DFT results

MgSnTe2 [P4/nmm, no. 129] | PBEsol | formation energy -0.54 eV per atom
MgPb3Se2Te2 [Cmm2, no. 35] | PBEsol | formation energy -0.54 eV per atom
Sr3Ni [P6322, no. 182] | optB88-vdW (remark: doubtful: it includes the strain energy of another functional's geometry) | formation energy -0.09 eV per atom
Ta2Pt [I4/mcm, no. 140] | LDA (remark: doubtful: it includes the strain energy of another functional's geometry) | formation energy -0.39 eV per atom
CoSn2Si2 [C2/m, no. 12] | LDA (remark: doubtful: it includes the strain energy of another functional's geometry) | formation energy 0.00 eV per atom
ScAsS2 [C2/c, no. 15] | LDA (remark: doubtful: it includes the strain energy of another functional's geometry) | formation energy -1.14 eV per atom
Ag3TeSe3Br [R3m, no. 160] | r2SCAN | formation energy -0.21 eV per atom
NbV5C4 [P4/m] | r2SCAN | formation energy -0.35 eV per atom
Np2Pt2Sn [P4/mbm, no. 127] | r2SCAN (remark: doubtful: it includes the strain energy of another functional's geometry) | formation energy -0.92 eV per atom
Sr2AgBi [Fm-3m, no. 225] | rSCAN (remark: doubtful: it includes the strain energy of another functional's geometry) | formation energy -0.72 eV per atom
Ti2Ir5Mn [Amm2, no. 38] | BEEF-vdW (remark: doubtful: it includes the strain energy of another functional's geometry) | formation energy -0.60 eV per atom
YGaGe [P63/mmc] | OFR2 (remark: doubtful: it includes the strain energy of another functional's geometry) | formation energy -0.66 eV per atom
Sn2Cd3SeTe4 [I4mm, no. 107] | r²SCAN-L (remark: doubtful: it includes the strain energy of another functional's geometry) | formation energy -0.37 eV per atom
Sb4SSeTe4 [Cm, no. 8] | PET-MAD-S 1.6+D3(BJ) (machine-learned potential) | formation energy -0.18 eV per atom
CdSeO4 [Cmcm, no. 63] | HSE06 | formation energy -0.90 eV per atom [measured: CdSeO4 (phase not stated): formation enthalpy = -151.3 kcal/mol (298 K)]
YAlB2O6 [R-3, no. 148] | MACE-MPA-0+D3(BJ) (machine-learned potential) | formation energy -3.13 eV per atom